DFT results

Ca6AuAg [I4/mmm], neutral Ar interstitial, 32-atom cell | r²SCAN+SOC | electronic density of states near the Fermi level (within about 0.4 eV) 0.804 states/eV per atom
Mg4RhPd2Ag [R-3m], neutral Pd vacancy, 32-atom cell | revTPSS | electronic density of states near the Fermi level (within about 0.4 eV) 0.403 states/eV per atom